bare Mo(110), surface Mo atom (bonded to 10 Mo, and to O of the adsorbate; 0.1 Å above the adsorbate-free surface's top heavy atom; one of 4 alike) beside intact adsorbed Ti(OiPr)4, coverage 0.65 per nm² by r²SCAN ΔSCF on r²SCAN+rVV10 geometries (remark: its lab check passed, but had no case like this) => core-level Mo 3d5/2 binding energy (from the Fermi level, calibrated to one measured line) 227.78 eV, core-level Mo 3d5/2 binding-energy shift (relative to the substrate's own line) -0.12 eV, initial-state part of the Mo 3d5/2 shift (relative to the substrate's own line) 0.05 eV, final-state (screening) part of the Mo 3d5/2 shift (relative to the substrate's own line) -0.17 eV